ordered Hf0.5Ti0.5N in #123 by DFT (PBEsol) => elastic Debye temperature 636.7 K
Be1 O2 Zn1 in #156 by GW (G₀W₀@PBE) => calculated smallest direct gap 4.056 eV
C1 O8 Si3 in #5 by MACE-MPA-0+D3(BJ) (machine-learned potential) (remark: without LO-TO splitting) => highest zone-center phonon 1154 cm⁻¹
MgZn4O5 in C2/m, +2.25% uniaxial strain along [001] by r2SCAN meta-GGA => electron effective mass 0.24 electron masses